Task: estimate the r²SCAN+SOC result for HZO (HfZrO4) (I41/a).
Answer: volume 11.2 Å³ per atom

Q: What does PBE give for monoclinic strontium zinc tungstate (+0.75% biaxial strain in the (001) plane)?
A: The longest distance from W to its first shell of neighbours is 1.941 Å and the strain normal to the (001) plane is -0.829 %.

Q: What does PBEsol give for InAlO3 (Cm)?
A: The lowest optical phonon at the zone centre (negative if imaginary) is 97.55 cm⁻¹.

Q: What does PBE+D3(BJ) give for α-lead monoxide (P4/nmm)?
A: The lowest optical phonon at the zone centre (negative if imaginary) is 81.20 cm⁻¹.

Q: What does PBE+D3 give for stannite-type CCdTS (+1.2% biaxial strain in the (001) plane)?
A: The energy relative to the unstrained cell is 1.480 meV/atom and the mean in-plane stress, positive in tension is 0.890 GPa.

Q: What does r²SCAN+rVV10 give for PAsO4 (Pnma) (-1.6% biaxial strain in the (001) plane)?
A: The lowest optical phonon at the zone centre (negative if imaginary) is 55.89 cm⁻¹.

Q: What does PBE give for Ba2TiSnO6 (P4/mmm) (-0.5% biaxial strain in the (001) plane)?
A: The electron effective mass is 0.29 electron masses.

Task: estimate the PBE+D3(BJ) result for Al4TeSe2S (P3m1) (+0.8% uniaxial strain along [1-100]).
Answer: lattice constant a 3.791 Å, lattice constant c 16.32 Å, density 3.496 g/cm³, mean distance to the nearest neighbour 2.472 Å, shortest distance from Te to its first shell of neighbours 2.606 Å and longest distance from Te to its first shell of neighbours 2.609 Å

Q: What does PBEsol give for α-VSO5 (P4/n) (spins alternating (100) planes)?
A: The largest spin moment on one atom is 0.964 μB and the energy relative to the ferromagnetic start is 2.81 meV per V atom.

Q: What does PBEsol give for SnSi3CGe3 (Pmm2)?
A: The lattice constant a is 3.701 Å, the lattice constant b is 7.777 Å, the lattice constant c is 5.344 Å, the density is 4.673 g/cm³ and the mean distance to the nearest neighbour is 2.212 Å.

Q: What does PBE give for Nb2CN (P3m1)?
A: The lattice constant a is 3.312 Å, the lattice constant c is 5.776 Å, the density is 6.412 g/cm³ and the mean distance to the nearest neighbour is 2.034 Å.

Task: estimate the PET-OMAD-S (machine-learned potential) result for niobium diarsenide (NbAs2) (C2/m).
Answer: formation energy -0.58 eV per atom